compound & space group & method & result \\
\hline
Sr8Al7 & P213 & r2SCAN meta-GGA & average Bader volume of Sr 25.7 Å3; average Bader volume of Al 44.6 Å3 \\
Y2Ir4Ga3Sn & P-4m2 & r2SCAN meta-GGA & average Bader volume of Y 15.5 Å3; average Bader volume of Ir 24.4 Å3; average Bader volume of Ga 13.5 Å3; average Bader volume of Sn 18.2 Å3 \\
LiNb2O4 & Pnnm & r2SCAN meta-GGA & average Bader volume of Li 3.1 Å3; average Bader volume of Nb 10.9 Å3; average Bader volume of O 13.3 Å3 \\
K4AgCd3F12 & Im-3m & r2SCAN meta-GGA & average Bader volume of K 21.3 Å3; average Bader volume of Ag 14.4 Å3; average Bader volume of Cd 13.6 Å3; average Bader volume of F 16.3 Å3 \\
CsNa2Bi & P-3m1 & r2SCAN+rVV10 & average Bader volume of Cs 43.9 Å3; average Bader volume of Na 13.0 Å3; average Bader volume of Bi 80.2 Å3 \\
C4H16I4N2O2Pb & P2_1/c & r2SCAN+rVV10 & average Bader volume of N 12.9 Å3; average Bader volume of H 4.8 Å3; average Bader volume of Pb 26.5 Å3; average Bader volume of C 7.8 Å3; average Bader volume of O 16.5 Å3; average Bader volume of I 50.7 Å3 \\
NaCu3F7 & C2/c & r2SCAN+U & average Bader volume of Na 8.6 Å3; average Bader volume of Cu 9.6 Å3; average Bader volume of F 13.3 Å3 \\
V2Mn3Al3 & Immm & r2SCAN meta-GGA & average Bader volume of V 12.6 Å3; average Bader volume of Mn 16.3 Å3; average Bader volume of Al 12.1 Å3 \\
CoU2S5 & C2/c & r2SCAN meta-GGA & average Bader volume of Co 10.7 Å3; average Bader volume of U 18.4 Å3; average Bader volume of S 22.1 Å3 \\
PbHgTi2O6 & C2/c & r2SCAN meta-GGA & average Bader volume of Pb 22.5 Å3; average Bader volume of Hg 22.7 Å3; average Bader volume of Ti 7.9 Å3; average Bader volume of O 15.6 Å3 \\
LaPt2Cu & R-3m & r2SCAN meta-GGA & average Bader volume of La 21.0 Å3; average Bader volume of Pt 23.1 Å3; average Bader volume of Cu 13.7 Å3 \\
La2YMg9 & R-3m & r2SCAN meta-GGA & average Bader volume of La 31.4 Å3; average Bader volume of Y 24.8 Å3; average Bader volume of Mg 24.6 Å3 \\
In12GeBi3 & P4/mmm & r2SCAN meta-GGA & average Bader volume of In 26.0 Å3; average Bader volume of Ge 25.2 Å3; average Bader volume of Bi 32.7 Å3 \\
europium(II) hydride (EuH2) & P6_3/mmc & r2SCAN meta-GGA & average Bader volume of Eu 19.2 Å3; average Bader volume of H 9.2 Å3 \\
ZrMnGe & P4/nmm & r2SCAN meta-GGA & average Bader volume of Zr 15.9 Å3; average Bader volume of Mn 13.5 Å3; average Bader volume of Ge 23.0 Å3 \\
RbPdHBr6 & P-1 & r2SCAN+rVV10 & average Bader volume of Rb 28.6 Å3; average Bader volume of Pd 14.3 Å3; average Bader volume of H 3.4 Å3; average Bader volume of Br 34.3 Å3 \\
SnTeI6 & C2/m & r2SCAN+rVV10 & average Bader volume of Sn 21.0 Å3; average Bader volume of Te 26.8 Å3; average Bader volume of I 45.5 Å3 \\
Pd14PtAg & Amm2 & r2SCAN meta-GGA & average Bader volume of Pd 15.0 Å3; average Bader volume of Pt 17.2 Å3; average Bader volume of Ag 14.3 Å3 \\
Ca3Ni2Ga3 & Cmcm & r2SCAN meta-GGA & average Bader volume of Ca 14.8 Å3; average Bader volume of Ni 21.1 Å3; average Bader volume of Ga 26.2 Å3 \\
TlSr2YBr8 & P2/m & r2SCAN+rVV10 & average Bader volume of Tl 32.1 Å3; average Bader volume of Sr 20.1 Å3; average Bader volume of Y 14.9 Å3; average Bader volume of Br 42.6 Å3 \\
Tl2CaUSe4 & P2/m & r2SCAN+rVV10 & average Bader volume of Tl 31.1 Å3; average Bader volume of Ca 13.9 Å3; average Bader volume of U 21.1 Å3; average Bader volume of Se 34.3 Å3 \\
Ni2Pt6Zn & P42/mnm & r2SCAN meta-GGA & average Bader volume of Ni 10.1 Å3; average Bader volume of Pt 16.2 Å3; average Bader volume of Zn 9.5 Å3 \\
Cs2NbNiS4 & Fddd & r2SCAN+rVV10 & average Bader volume of Cs 38.1 Å3; average Bader volume of Ni 13.3 Å3; average Bader volume of Nb 14.2 Å3; average Bader volume of S 33.6 Å3 \\
K2SnI2Cl2 & C2/m & r2SCAN+rVV10 & average Bader volume of K 22.3 Å3; average Bader volume of Sn 24.0 Å3; average Bader volume of I 53.1 Å3; average Bader volume of Cl 36.7 Å3 \\